DFT results

| crystal | system | theory | remark | result |
|---|---|---|---|---|
| hydrogen-terminated 4H-SiC(000-1) with one C-H bond per top-layer C atom | etch step (*Si)3CH + HF(g) → (*Si)2CH2 + *SiF (HF breaking the C-Si back bond), 0.98 nm² supercell | r²SCAN+rVV10 | on the hexagonally stacked one of this polytype's two terraces | ZPE(adsorbed reactant state) − ZPE(separated reactants) 0.04 eV |
| hydroxylated α-cristobalite SiO₂(101) with 4.9 single silanols per nm² | reaction O-Hf(NEtMe)3* + iPrOH → O-Hf(NEtMe)2(OiPr)* + HNEtMe (co-reactant's ligand exchange; following O-H* + Hf(NEtMe)4 → O-Hf(NEtMe)3* + HNEtMe; the grafted Hf is bonded to one O and one OH of the surface), surface cell area 1.63 nm² | r²SCAN+rVV10 | - | change in the pre-reaction adsorption energy on including ZPE 0.04 eV; zero-point energy correction to the reaction energy from the separated reactants to the separated products 0.01 eV |
| Si(001)-(2×1):Cl surface, apart from the reacting sites | reaction SbCl3(g) → SbCl2* + Cl* (dissociative adsorption) at the two atoms of one dimer (bare Si and bare Si), surface cell area 2.36 nm² | r²SCAN+rVV10 | - | change in the pre-reaction adsorption energy on including ZPE 0.01 eV; change in zero-point energy from the separated reactants to the product 0.05 eV |
| Si₀.₅Ge₀.₅(100)-2×1 with one Cl saturating the dangling bond of each dimer atom | etch step (*Ge)(*Si)(*SiCl)GeCl + HCl(g) → (*Ge)(*SiCl)GeCl2 + *SiH (HCl breaking the Ge-Si back bond), at the Ge that starts bonded to Cl at 2.16, Si at 2.41, Si at 2.47 and Ge at 2.44 Å, whose 2.41 Å bond breaks, 1.22 nm² cell | r²SCAN+rVV10 | one random arrangement of the alloy | ZPE(adsorbed reactant state) − ZPE(separated reactants) 0.02 eV |